DFT results

* tetragonal HfTaN2 in P4/mmm, (100) surface: r²SCAN+rVV10 surface formation energy 2.4 J m⁻²
* Sc2TiN3 in I4/mmm: r2SCAN V/N 11 Å^3/atom
* cubic Mg3Al2 in P4132: r2SCAN net magnetic moment μ 0.0 μ_B/atom
* orthorhombic Ag2S (disilver sulfide) in Cmcm: HSE06 calculated band gap 1.7 eV; vs experimental value: Ag2S (α, monoclinic): band gap = 1.0 eV (298 K, approximate)
* tetragonal Sr8Bi5Br in I-4: G0W0 with spin-orbit coupling calculated band gap 0.8 eV
* Ag2CdSiTeS3 in Cm: r2SCAN calculated density 4.97 g/cm3, signed distance to the hull of all other phases (positive above) 72 meV per atom, cohesion energy 3.29 eV atom⁻¹
* tetragonal HoTiGe in P4/nmm: r2SCAN enthalpy of formation -0.8 eV atom⁻¹
* ZnFeSi2O6 in C2/c: r²SCAN+rVV10 V/N 11 Å^3/atom
* monoclinic Mg3TeSe2 in Cc: HSE06 calculated minimum direct band gap 3.21 eV, calculated electronic band gap E_g with SOC included 3.05 eV, calculated density 3.47 g/cm3, signed distance to the hull of all other phases (positive above) 16 meV per atom
* tetragonal Fe2CoPt5 in P4/mmm: r2SCAN enthalpy of formation -0.3 eV atom⁻¹
* triclinic Sr3Al3N5 in P-1: r2SCAN enthalpy of formation -1.3 eV atom⁻¹
* orthorhombic TmWC2 in Pnma: r2SCAN enthalpy of formation -0.5 eV atom⁻¹
* HoNiIr in Imma, neutral Ni vacancy: r2SCAN (remark: 4f moments left out) ΔM_tot per vacancy 0.00 μB
* orthorhombic Hf2NbTl in Cmcm: r2SCAN enthalpy of formation 0.0 eV atom⁻¹
* monoclinic HgZn2Se3 in Cc: HSE06 calculated band gap 1.4 eV
* monoclinic Li5YS4 in P2/m: HSE06 calculated minimum direct band gap 3.48 eV, calculated electronic band gap E_g with SOC included 3.45 eV